Crystal	Space group	System	Theory	Remark	Result
C	Fd-3m	Mo on C's site, charge +1, spin 1/2, about C2v symmetry, nucleus: Mo with 12 C at 1.85 to 2.57 Å, part of the defect and with the most spin	r2SCAN on HSE06 geometries	-	atomic spin population (Voronoi partitioning) 0.745 electrons
m-hafnium oxide	-	zirconium–lutetium complex (Zr_Hf–Lu_Hf), charge 0, spin 1/2, about C1 symmetry, nucleus: Hf with 7 O at 2.04 to 2.20 Å, 2.11 Å from the atom with the most spin	DD-PBE0 on HSE06 geometries	-	atomic spin population (Voronoi partitioning) -0.015 electrons
ordered Hf0.5Zr0.5O2	#7	yttrium–carbon complex (Y_Hf–C_O), polar orthorhombic phase, Hf and Zr in alternate (001) planes, charge 0, spin 1/2, on the O site with 2 Hf and 2 Zr at a mean 2.19 Å, about C1 symmetry, nucleus: Y with 7 O at 2.16 to 3.02 Å and 1 C at 2.61 Å, part of the defect, 2.61 Å from the atom with the most spin	PBEsol on HSE06 geometries	this charge is never the stable one	atomic spin population (Voronoi partitioning) 0.028 electrons
3C-silicon carbide	#216	iron at the silicon position, 3C polytype, charge 0, spin 2, about C3v symmetry, nucleus: C with 4 Si at 1.88 to 1.89 Å, 4.76 Å from the atom with the most spin, mean of 6 alike	r2SCAN on HSE06 geometries	may be spin-contaminated	atomic spin population (Voronoi partitioning) 0.017 electrons
c-silicon	-	tellurium–selenium complex (Te_Si–Se_Si), charge +1, spin 1/2, about C3v symmetry, nucleus: Si with 4 Si at 2.36 Å, 5.81 Å from the atom with the most spin, mean of 6 alike	DD-PBE0 on HSE06 geometries	probably depends on the cell's size; sensitive to the k-mesh	atomic spin population (Voronoi partitioning) 0.007 electrons
cubic yttrium oxide	#206	nitrogen–hafnium complex (N_O–Hf_Y), charge +1, spin 1/2, on the Y site with 6 O at a mean 2.28 Å, about C1 symmetry, nucleus: Y with 5 O at 2.21 to 2.31 Å and 1 N at 2.50 Å, 2.5 Å from the atom with the most spin	HSE	-	atomic spin population (Voronoi partitioning) 0.031 electrons; s-projected spin magnetization within the atom's PAW sphere 0.002 electrons; integrated p spin density inside the atomic PAW sphere 0.028 electrons; d-projected spin magnetization within the atom's PAW sphere 0.022 electrons; atomic f spin population ρf (PAW sphere) 0.007 electrons
zinc-blende indium phosphide	#216	hydrogen–vacancy complex (H_i–v_P), charge +1, spin 1/2, about Cs symmetry, nucleus: P with 4 In at 2.56 Å, 6.54 Å from the atom with the most spin	HSE	this charge is never the stable one	atomic spin population (Voronoi partitioning) 0.013 electrons; s-projected spin magnetization within the atom's PAW sphere 0.001 electrons; integrated p spin density inside the atomic PAW sphere 0.006 electrons
α-alumina	-	yttrium–silicon complex (Y_Al–Si_Al), charge 0, spin 1/2, about C3 symmetry, nucleus: Si with 3 O at 1.71 Å, part of the defect and with the most spin	PBEsol on HSE06 geometries	this charge is never the stable one	atomic spin population (Voronoi partitioning) 0.441 electrons
zinc-blende Si0.5Ge0.5	-	vacancy–gallium complex (v_Si–Ga_Si), an ordered alloy, charge 0, spin 1/2, about C1 symmetry, nucleus: Ga with 4 Ge at 2.42 to 2.56 Å, part of the defect, 4.38 Å from the atom with the most spin	DD-PBE0 on HSE06 geometries	-	atomic spin population (Voronoi partitioning) 0.003 electrons
wurtzite GaN	P63mc	B on Ga's site next to P on N's site, charge +1, spin 1/2, about Cs symmetry, nucleus: P with 1 B at 2.15 Å and 3 Ga at 2.25 to 2.26 Å, part of the defect and with the most spin	PBEsol on HSE06 geometries	this charge is never the stable one	atomic spin population (Voronoi partitioning) 0.253 electrons
zinc-blende gallium arsenide	#216	vacancy–silicon complex (v_As–Si_As), charge +1, spin 1/2, about Cs symmetry, nucleus: Ga with 3 As at 2.45 to 2.46 Å, with the most spin	DD-PBE0 on HSE06 geometries	this charge is never the stable one	atomic spin population (Voronoi partitioning) 0.361 electrons
alpha-quartz SiO2	P3221	interstitial Ir, charge 0, spin 1/2, about C1 symmetry, nucleus: Ir with 2 O at 1.97 to 2.11 Å and 1 Si at 2.25 Å, part of the defect and with the most spin	PBEsol on HSE06 geometries	-	atomic spin population (Voronoi partitioning) 0.830 electrons